CsRbLiBi in P2_1/m | r2SCAN meta-GGA | mean distance from Bi to its 2 nearest neighbours: 2.746 Å